| Formula | Case | Method | Remark | Change from the bulk in the spacing between cation layers 1 and 2 (counted from the surface, mean of both faces) [%] | Change from the bulk in the spacing between cation layers 2 and 3 (counted from the surface, mean of both faces) [%] | Change from the bulk in the spacing between cation layers 3 and 4 (counted from the surface, mean of both faces) [%] | Change from the bulk in the spacing between cation layers 4 and 5 (counted from the surface, mean of both faces) [%] |
|---|---|---|---|---|---|---|---|
| T-phase (P42/nmc) ZrO2 (001) film with 8 layers of metal ions and vacuum on both sides | each surface loses 2 O per 26 Å² cell and gains 2 F per O lost, hkl referred to a 3.6 × 3.6 × 5.2 Å cell | r2SCAN+rVV10 | not checked against measurements; the film left that phase as it relaxed, and what it became depends on the search | -1.2 | -2.1 | -2.0 | -2.0 |